* reaction Ir(acac)(CO)₂* → Ir(CH₃C(O)CC(CH₃)O)(CO)₂* + H* on Ir(111) precovered with 23.0 B per nm², 1.61 nm² cell, acac: acetylacetonate: r2SCAN+rVV10//rev-vdW-DF2 (remark: the same calculation in rev-vdW-DF2 missed its lab check on clean surfaces' barriers; the layer has a lower arrangement that the search missed; the search may have missed a lower arrangement of the layer) transition-state energy relative to the adsorbed reactant 2.50 eV, Ea,app (from the gas-phase reactant) -0.33 eV, TS energy shift, covered minus clean surface, gas-referenced 2.25 eV
* RuOF₄* dissociation to RuF₄* + O* on NH/Ru(0001) with 7.9 NH species/nm², supercell area of 1.02 nm²: RPBE//rev-vdW-DF2 (remark: the layer rearranges into a higher form than its reference, and a lower one may exist) transition-state energy relative to the adsorbed reactant 0.45 eV, Ea,app (from the gas-phase reactant) -1.73 eV, TS energy shift, covered minus clean surface, gas-referenced 1.21 eV